Computed values

1. Ni(111) with a terrace Cl coverage of 1.2 nm⁻², etch step *NiCl + *Cl → NiCl2(g) (the Ni is an adatom, and takes Cl from the terrace), in-plane supercell area: 0.83 nm2: transition-state theory on rev-vdW-DF2//r2SCAN+rVV10 (remark: not checked against measurements; a higher saddle may lie on the way; the products lie above the transition state) log10 of the first-order rate constant k (s⁻¹) for crossing the barrier at 25 °C 10.3, log10 of the first-order rate constant k (s⁻¹) for crossing the barrier at 250 °C 11.4, log10 of the first-order rate constant k (s⁻¹) for crossing the barrier at 600 °C 12.0
2. polar orthorhombic (Pca21) HfO₂ with Sc on 12.5% of the cation sites and compensating vacancies on 3.12% of the O sites, (001) thin film, in-plane biaxial strain 0%, one Hf₂₈Sc₄O₆₂ quasirandom supercell, homogeneous ferroelectric switching along the polar/spacer layer-exchange path: DFT-PBEsol (remark: the same calculation in r2SCAN+rVV10 missed its lab check; real films switch at far lower fields) forward-switching intrinsic Ec, from the steepest gradient of the energy–polarization path 10.9 MV/cm, Ec,int from the path's maximum slope, backward direction 12.9 MV/cm
3. cubic Pt (platinum) (Fm3̄m), Ga substituting for Pt at the (111) coherent twin boundary: DFT (r2SCAN) (remark: not checked against measurements) E_seg at the site nearest the fault plane, negative for binding 0.013 eV, segregation energy at the lowest-energy site near the fault (negative = bound) -0.012 eV
4. α-quartz germanium oxide (P3₁21), substitutional Hf impurity at the Ge site neighboring a substitutional Al impurity at the Ge site, charge 0, spin 1/2, about C1 symmetry, nucleus: O with 1 Ge at 1.74 Å and 1 Al at 1.75 Å, 2.46 Å from the atom with the most spin: DD-PBE0 on HSE06 geometries (remark: HSE06, which gave the structure, may spread the hole too far; the sign means little, as η is near 1) ¹⁷O NQCC 3.95 MHz
5. antiparallel bilayer of BN sliding from Ab Ba to Ab Cb stacking, registry given bottom first, anions in caps: rev-vdW-DF2 (remark: not checked against measurements; this method probably binds layers somewhat too strongly) interlayer binding energy (in Ab Ba stacking) 19.94 meV/Å², sliding barrier (out of Ab Ba stacking) 5.48 meV per unit cell, sliding barrier per area (out of Ab Ba stacking) 1.005 meV/Å², sliding barrier (out of Ab Cb stacking) 1.62 meV per unit cell
6. cubic RuSi (ruthenium monosilicide) (Pm3̄m), (110)[001] shear at a constant hydrostatic pressure of 8 GPa, other stress components relaxed, stress and strain relative to the hydrostatic state: RPBE (remark: not checked against measurements; in r2SCAN an instability sets in before the peak) ideal shear strength (first maximum of the true stress) 17.3 GPa, engineering shear strain at peak shear stress 31.5 %
7. Ru(0001) surface with a 1/4 ML p(2×2) oxygen adlayer in hcp hollow sites, F atom (bonded to Ta; one of 4 alike) of intact adsorbed TaF5, surface coverage 0.99 nm⁻²: RPBE ΔSCF on r2SCAN+rVV10 geometries (remark: not checked against measurements) ΔEB(F 1s) + Φ(adsorbate-free surface), relative to the average over 5 F bonded to Ta in gaseous TaF₅ -3.37 eV
8. reaction Co(CO)₃(NO)* → Co(CO)₂(NO)* + CO* on Al/Co-terminated CoAl(110) precovered with 4.4 CH₃ per nm², periodic surface cell of 0.91 square nanometres: optB88-vdW//rev-vdW-DF2 (remark: the same calculation in rev-vdW-DF2 missed its lab check on clean surfaces' barriers; the layer rearranges into a higher form than its reference, and a lower one may exist; the saddle has no imaginary mode on a rigid slab; further bonds break past the saddle) Ea from the adsorbed reactant 0.00 eV